Simulation summary

- amorphous 1:4:1 indium-gallium-zinc oxide, O atom (bonded to 1 In and 2 Ga; 3.07 Å from the defect) at an O vacancy with one H 2.5 Å away (charge +1; as H on metal; the missing O was bonded to 3 Ga; the metals nearest to the vacant site are Ga at 1.8 Å, Ga at 2.2 Å, Ga at 2.3 Å, Zn at 2.8 Å and Ga at 3.1 Å): r²SCAN (remark: such values missed their lab check; a learned potential made the glass) C_Q(¹⁷O) 5.80 MHz, η_Q 0.19
- amorphous 5:1:3 indium-gallium-zinc oxide, O atom (bonded to 1 In and 2 Ga; 3.46 Å from the defect) at interstitial H (charge -1; as H on metal; nearest metals Zn at 1.7 Å, In at 1.9 Å, In at 2.7 Å, In at 3.3 Å and Ga at 3.3 Å): HSE06 on r2SCAN geometries (remark: such values missed their lab check; a learned potential made the glass; usually not the lowest form at this charge) C_Q(¹⁷O) 5.61 MHz
- amorphous gallium zinc oxide with an atomic Ga:Zn ratio of 2:1, O atom (bonded to 3 Ga at 1.87 to 1.93 Å) (the higher in coupling of 2 such), defect-free, melt-quenched sample 6: LAK on r2SCAN geometries (remark: such values missed their lab check; a learned potential made the glass) C_Q(¹⁷O) 5.63 MHz
- amorphous 2:1:3 indium-gallium-zinc oxide, O atom (bonded to 4 Zn; 3.69 Å from the defect) at interstitial H (charge -1; as a hydroxyl; nearest metals Zn at 2.5 Å, Zn at 2.6 Å, Zn at 2.6 Å, Ga at 2.7 Å and In at 2.7 Å): HSE06 on r2SCAN geometries (remark: such values missed their lab check; a learned potential made the glass; it may ionize in a larger cell; metals trap two of the electrons, and in HSE06 such forms are almost never as stable as charge +1) C_Q(¹⁷O) -2.33 MHz
- amorphous In-Zn oxide (In:Zn = 5:1), O atom (bonded to 2 In and 2 Zn; to 3 In and 1 Zn without the defect; 3.84 Å from the defect) at an O vacancy holding one H (charge -1; as H on metal; the missing O was bonded to 4 In; nearest metals In at 2.0 Å, In at 2.2 Å, In at 2.3 Å, In at 2.4 Å and Zn at 3.3 Å): HSE06 on r2SCAN geometries (remark: such values missed their lab check; a learned potential made the glass; it may ionize in a larger cell; metals trap two of the electrons, and in HSE06 such forms are almost never as stable as charge +1) C_Q(¹⁷O) -2.37 MHz
- amorphous gallium zinc oxide with an atomic Ga:Zn ratio of 1:1, O atom (bonded to 1 Ga and 3 Zn at 1.83 to 2.09 Å), defect-free, melt-quenched sample 6: LAK on r2SCAN geometries (remark: such values missed their lab check; a learned potential made the glass) C_Q(¹⁷O) -3.16 MHz
- amorphous In-Ga oxide (In:Ga = 1:5), O atom (of a hydroxyl; neighbours Ga at 2.02 Å (which has 5 O), Ga at 2.15 Å (5 O), In at 2.32 Å (6 O); H at 0.991 Å; 0.99 Å from the defect) at interstitial H (charge +1; as a hydroxyl; nearest metals Ga at 2.5 Å, Ga at 2.6 Å, In at 2.8 Å, Ga at 2.8 Å and Ga at 2.8 Å): HSE06 on r2SCAN geometries (remark: such values missed their lab check; a learned potential made the glass; includes a lasting rearrangement of the glass; the sign means little, as η is near 1) C_Q(¹⁷O) -4.12 MHz, η_Q 0.93
- amorphous indium gallium oxide with an atomic In:Ga ratio of 1:1, O atom (bonded to 3 In and 1 Ga at 1.87 to 2.39 Å), defect-free, melt-quenched sample 7: r2SCAN with semicore states (remark: such values missed their lab check; a learned potential made the glass) C_Q(¹⁷O) -3.36 MHz